First-principles data

TaCs₂SI₅ (I4mm), bromine replacing sulfur, 1/4 substitution / DFT (PBEsol) / energy of substitution -0.20 eV